- TaNbTi₂C₂ (P3m1, no. 156), at the lattice parameters of TaNbMo₂C₂: HSE06 average DOS within approximately ±0.2 eV of the Fermi level 0.752 states/eV per atom
- BaAg₂VS₄ (I222, no. 23): BEEF-vdW average DOS within approximately ±0.2 eV of the Fermi level 0.443 states/eV per atom, spin polarization ratio near the Fermi energy 99.49 %, maximum atom-resolved spin moment 1.018 Bohr magnetons
- BaCa₄Cd (P4/mmm, no. 123), +3% isotropic strain within the (001) plane: r²SCAN average DOS within approximately ±0.2 eV of the Fermi level 0.964 states/eV per atom, mean in-plane stress σ_∥ (positive = tensile) 0.686 GPa
- LuZr₃ (Pmm2, no. 25): LDA (VWN) (remark: doubtful: the average over energy may be far from the value at the Fermi level itself, and can even change the other way) average DOS within approximately ±0.2 eV of the Fermi level 0.948 states/eV per atom, Fermi-surface average of v_F 2.548 10⁵ m/s
- hcp cadmium (P6₃/mmc, no. 194), at 1.5 GPa: r²SCAN+SOC average DOS within approximately ±0.2 eV of the Fermi level 0.198 states/eV per atom, Fermi-surface average of v_F 15.05 10⁵ m/s
- TiMo₅ (P4/mmm, no. 123): rSCAN average DOS within approximately ±0.2 eV of the Fermi level 0.515 states/eV per atom
- BaPdAgSnGe (Imm2, no. 44): r²SCAN average DOS within approximately ±0.2 eV of the Fermi level 0.500 states/eV per atom
- Mn3FeNi2 (P4/mmm), +3% biaxial strain in the (110) plane: vdW-DF-cx (remark: doubtful: the cells may be in different spin or electronic states, so their differences needn't come from the stated change) average DOS within approximately ±0.2 eV of the Fermi level 0.985 states/eV per atom, spin polarization ratio near the Fermi energy -19.15 %, maximum atom-resolved spin moment 3.467 Bohr magnetons
- Zr3C (Immm): r²SCAN average DOS within approximately ±0.2 eV of the Fermi level 0.823 states/eV per atom, Fermi-surface average of v_F 2.949 10⁵ m/s
- NbZr₃CN₃ (Pmm2, no. 25): HSE06 (remark: doubtful: the k-mesh, or the interpolation on it, may be too coarse) average DOS within approximately ±0.2 eV of the Fermi level 0.251 states/eV per atom
- InB₃P₂Sb₂ (P3m1, no. 156): rMGGAC average DOS within approximately ±0.2 eV of the Fermi level 0.101 states/eV per atom
- Y₅Mg (P6̄m2, no. 187), at the lattice parameters of Ca₅Mg: r²SCAN+SOC average DOS within approximately ±0.2 eV of the Fermi level 2.082 states/eV per atom
- molybdenum disilicide (Cmcm, no. 63): r²SCAN average DOS within approximately ±0.2 eV of the Fermi level 0.348 states/eV per atom
- TaMoRu₄Rh₂ (P4/mmm, no. 123): HSE06 average DOS within approximately ±0.2 eV of the Fermi level 0.657 states/eV per atom
- SrPt₂Ag₃ (P6/mmm, no. 191): r²SCAN+SOC average DOS within approximately ±0.2 eV of the Fermi level 0.335 states/eV per atom
- Ba₂SrNa (P4mm, no. 99): vdW-DF3-opt1 average DOS within approximately ±0.2 eV of the Fermi level 1.395 states/eV per atom, Fermi-surface average of v_F 2.141 10⁵ m/s
- TaZr2Ge6 (C222): HSE06 average DOS within approximately ±0.2 eV of the Fermi level 0.254 states/eV per atom
- RuRhCdSn (F-43m), on the lattice of RuRhZnSn: HSE06 average DOS within approximately ±0.2 eV of the Fermi level 0.228 states/eV per atom, Fermi-surface average of v_F 9.825 10⁵ m/s
- Au5InSb (P4/mmm): r²SCAN average DOS within approximately ±0.2 eV of the Fermi level 0.313 states/eV per atom
- Mg₆Ir₂Cu (P3̄m1, no. 164): r²SCAN average DOS within approximately ±0.2 eV of the Fermi level 0.401 states/eV per atom
- Pd₂NiIn₄ (R3̄m, no. 166), at the lattice parameters of Pd₂NiSn₄: r²SCAN average DOS within approximately ±0.2 eV of the Fermi level 0.493 states/eV per atom
- Ga2PBi (P3m1): LDA average DOS within approximately ±0.2 eV of the Fermi level 0.161 states/eV per atom, Fermi-surface average of v_F 3.495 10⁵ m/s
- AgGePSe (R3m, no. 160): WC average DOS within approximately ±0.2 eV of the Fermi level 0.210 states/eV per atom, Fermi-surface average of v_F 3.618 10⁵ m/s
- Ti2AlO (P63/mmc): mBEEF average DOS within approximately ±0.2 eV of the Fermi level 0.631 states/eV per atom
- Mo₃Rh₂Ni (P6̄m2, no. 187): PBEsol average DOS within approximately ±0.2 eV of the Fermi level 0.927 states/eV per atom
- CaCd₂La (Fm3̄m, no. 225): PBEsol average DOS within approximately ±0.2 eV of the Fermi level 0.715 states/eV per atom, Fermi-surface average of v_F 4.539 10⁵ m/s, shear modulus (VRH average) 23.10 GPa, VRH Young's modulus 59.26 GPa, c11 63.43 GPa, c12 36.52 GPa
- Nb₂W₂CN₃ (Pmm2, no. 25): SOGGA average DOS within approximately ±0.2 eV of the Fermi level 0.289 states/eV per atom
- Mg₄PdIn (I422, no. 97): LDA average DOS within approximately ±0.2 eV of the Fermi level 0.333 states/eV per atom
- NiPt5Fe2 (I4/mmm): LDA average DOS within approximately ±0.2 eV of the Fermi level 1.218 states/eV per atom, spin polarization ratio near the Fermi energy -54.53 %, maximum atom-resolved spin moment 3.032 Bohr magnetons
- AuAl (P6₃/mmc, no. 194), at the lattice parameters of AuSn: LDA average DOS within approximately ±0.2 eV of the Fermi level 0.506 states/eV per atom, Fermi-surface average of v_F 8.569 10⁵ m/s
- ZrTa₂W₃ (P4/mmm, no. 123), at the lattice parameters of ZrTa₂Nb₃: rev-vdW-DF2 average DOS within approximately ±0.2 eV of the Fermi level 1.072 states/eV per atom
- Zr₃Ti₃CuSe₂ (P6̄2m, no. 189): vdW-DF2 average DOS within approximately ±0.2 eV of the Fermi level 0.629 states/eV per atom